Compound & Space group & Case & Functional & Remark & Magnetic moment [μB per atom] & experiment \\
\hline
intermetallic Ir$_4$CoAl$_5$ & P4/mmm, no. 123 & (001) in-plane biaxial strain of +2.4%, no out-of-plane cell relaxation & r²SCAN & - & 0.06 & - \\
intermetallic LaFe$_4$Al$_8$ & I4/mmm, no. 139 & AFM, alternating (110) planes & GGA-PBEsol & - & 0.00 & - \\
HfTaNb$_2$Ni$_4$Si$_8$ & I4mm, no. 107 & AFM, alternating (101) planes & HSEsol & - & 0.06 & - \\
gadolinium pyrosilicate (Gd$_2$Si$_2$O$_7$) & C2/m, no. 12 & - & MS1 & - & 1.27 & - \\
Ni2Pd8Ga & C2/m & spins ferromagnetic & LDA & doubtful: the smearing may have much effect on the result & 0.20 & - \\
barium strontium cobalt oxide (BaSr$_2$Co$_3$O$_6$) & C2, no. 5 & - & LDA & - & 0.75 & - \\
Fe3C & P6322 & - & MS0 & - & 1.61 & Fe3C (cementite, Pnma): saturation moment per atom = 1.2 μB (291 K, average per Fe atom at 18 C) \\
Fe5Co6Ga & Cmmm & +2.25% shear strain between [001] and [010] & HSE06 & - & 2.08 & - \\